Calculations on the (112̄0) surface plane of ZnSiPAs (R3m, #160) (t_film = 7.7 Å) with DFT (LDA) yield an E_vac − E_CBM of 4.92 eV.